When Ag3Cu4 [R3] is calculated with DFT (PBEsol), the density of states within about 0.4 eV of the Fermi level is 0.289 states/eV per atom.
When the (001) surface plane of nickel silicide (Ni<sub>3</sub>Si<sub>4</sub>) [C2/m] (4.5 Å film) is calculated with r2SCAN+rVV10, the surface energy is 1.9 J/m².
When Mg<sub>2</sub>Ni<sub>10</sub>As<sub>3</sub>P [C2] is calculated with hybrid DFT (HSE06), the density of states within about 0.4 eV of the Fermi level is 0.384 states/eV per atom and the energy of mixing from MgNi5P2 and MgNi5As2 in the Immm structure is 2.598 meV/atom.
We ran DFT (PBEsol) on the Mo-W-Pt-Cu compound Mo<sub>2</sub>WPt<sub>6</sub>Cu<sub>3</sub> [Cmmm] and found that its longitudinal speed of sound in a polycrystal is 4.945 km/s, its transverse speed of sound in a polycrystal is 2.666 km/s and its elastic Debye temperature is 366.7 K.
We ran DFT (LDA) on the (11-20) surface of CoAgCu5 [R3m] (6.5 Å film) and found that its net moment is 0.2 μB per atom.
We ran r2SCAN+rVV10 on a vanadium substitutional on titanium in cesium titanium phosphide (Cs<sub>2</sub>TiP<sub>2</sub>) [Ibam] (1 in 6) and found that its substitution energy is 1.2 eV.
When CdAg5Al10 [Cm] (far pair) is calculated with DFT (r2SCAN) (remark: doubtful: the cells may differ in a second way, such as a distortion that only some of them made, so their differences needn't come from the stated change), the interaction energy of the pair (negative for attraction) is -0.113 eV.
When barium strontium lutetium oxide (BaSr<sub>2</sub>Lu<sub>4</sub>O<sub>9</sub>) [R32] is calculated with SevenNet-l3i5 (machine-learned potential), the bulk modulus is 113 GPa.
When a silver substitutional on silicon (site 1 of 2) in keatite (SiO<sub>2</sub>) [P4<sub>3</sub>2<sub>1</sub>2] (1 in 12) is calculated with DFT (r2SCAN), the net spin moment of the cell is 1 μB and the largest spin moment on one atom is 0.248 μB.
We ran PBEsol+D3(BJ) on Zn<sub>4</sub>SSe<sub>3</sub>(11-20) surface [P3m1] (3.9 Å film) (remark: doubtful: it includes the strain energy of another functional's geometry) and found that its surface energy is 0.6 J/m².
We ran DFT (r2SCAN) on Li substituting for Fe (next to 8 Fe) in Fe3Al [Fm-3m] (1 in 24) and found that its density of states within about 0.4 eV of the Fermi level is 0.724 states/eV per atom, its spin polarisation near the Fermi level is -52.62 %, its net spin moment of the cell is 57.18 μB and its largest spin moment on one atom is 2.726 μB.
When a BiLi2RbCl6(11-20) slab [R-3, no. 148] (13.1 Å film) is calculated with DFT (PBEsol) (remark: doubtful: the cells may differ in a second way, such as a distortion that only some of them made, so their differences needn't come from the stated change), the electron affinity is 3.6 eV.
We ran GAM on the (001) surface of PbO [P212121] (13.0 Å film) and found that its ionization potential is 4.5 eV.
We ran DFT (r2SCAN) on the (110) surface plane of Ti-Mo-Co compound Ti<sub>4</sub>MoCo<sub>3</sub> [P4/mmm] (10.7 Å film) and found that its density of states within about 0.2 eV of the Fermi level is 0.760 states/eV per atom.
We ran HISS on a neutral vacant antimony site (5-fold site) in strontium rhodium bismuth antimonide (Sr<sub>2</sub>Rh<sub>4</sub>BiSb<sub>3</sub>) [C222] (30-atom cell) and found that its density of states within about 0.4 eV of the Fermi level is 0.422 states/eV per atom.
We ran DFT (PBEsol) on a phosphorus substitutional on carbon in scandium manganese iron carbide (ScMnFe<sub>2</sub>C) [P4/mmm] (1 in 8) and found that its lattice constant a is 3.844 Å, its lattice constant c is 3.837 Å, its mean distance from the doped site to its 6 nearest neighbours is 2.067 Å and its change in volume per atom is 3.109 %.